Computed values

According to r2SCAN+rVV10, a Si atom (in Br3Si; bonded to 3 Br, and to Ti of the surface) of reacted SiBr4 (split into Br3Si (on Ti) and Br (on Ti)) on bare (100) face of TiN (at a coverage of 0.86/nm²) (remark: other products may be lower) has a minimum Si–Br bond length of 2.24 Å, a length of the longest silicon–bromine bond of 2.41 Å, an adsorbate–substrate bond distance d(Si–Ti) of 2.68 Å and a vertical position with respect to the top non-H surface atom prior to adsorption of 2.5 Å.